Calculated properties

DFT (r2SCAN) gives HfNa2F6 (P21/c) a ρ of 4.73 g/cm^3, a signed distance to the hull of all other phases (positive above) of 2 meV/atom and a cohesive energy of 5.19 eV atom⁻¹.
DFT (r2SCAN) gives NiLaGe (P-6m2) a ρ of 7.03 g/cm^3, a signed distance to the hull of all other phases (positive above) of 21 meV/atom, a cohesive energy of 4.90 eV atom⁻¹ and a density of states at the Fermi energy of 0.87 per eV per atom.
DFT (r2SCAN) gives Sn3Cu2Tl2Se8 (C2/m) a ρ of 6.03 g/cm^3, a signed distance to the hull of all other phases (positive above) of 41 meV/atom and a cohesive energy of 3.18 eV atom⁻¹.
r²SCAN+rVV10 predicts that RbNa2BP2 (I4/mmm) has a ρ of 2.17 g/cm^3, a signed distance to the hull of all other phases (positive above) of 12 meV/atom and a cohesive energy of 3.24 eV atom⁻¹.
r²SCAN+rVV10 gives TiZrSb (P4/nmm) a ρ of 7.09 g/cm^3, a cohesive energy of 5.31 eV atom⁻¹ and a density of states at the Fermi energy of 0.646 per eV per atom.
DFT (r2SCAN) predicts that Rh5Hf3 (Pbam) has a ρ of 13.52 g/cm^3, a signed distance to the hull of all other phases (positive above) of -22 meV/atom, a cohesive energy of 6.73 eV atom⁻¹ and a density of states at the Fermi energy of 0.39 per eV per atom.
r²SCAN+rVV10 predicts that LaTe (P63/mmc) has a ρ of 6.42 g/cm^3, a signed distance to the hull of all other phases (positive above) of 84 meV/atom, a cohesive energy of 5.12 eV atom⁻¹ and a density of states at the Fermi energy of 0.63 per eV per atom. Experiment gives LaTe (cubic, Fm-3m) a density of 6.68 g/cm³ (theoretical density).
DFT (r2SCAN) predicts that MnCaO3 (R-3c) has a ρ of 4.63 g/cm^3 and a cohesive energy of 5.38 eV atom⁻¹.